Computed values

non-crystalline InGaZnO₄, Ga atom (bonded to 5 O; 2.81 Å from the defect) at an O vacancy (charge 0; the missing O was bonded to 1 In, 1 Ga and 1 Zn; nearest metals Ga at 1.8 Å, In at 2.1 Å, Zn at 2.4 Å, Ga at 2.8 Å and Ga at 3.2 Å)
functional: LAK on r²SCAN geometries
remark: such values missed their lab check; a learned potential made the glass; it may ionize in a larger cell
quadrupole interaction constant C_Q of the ⁷¹Ga nucleus: 19.4 MHz